DFT results

In3SeS (P2/m) by DFT-r2SCAN -> wavenumber of the lowest-lying optical phonon at the Brillouin zone centre (negative if imaginary) 29.23 cm-1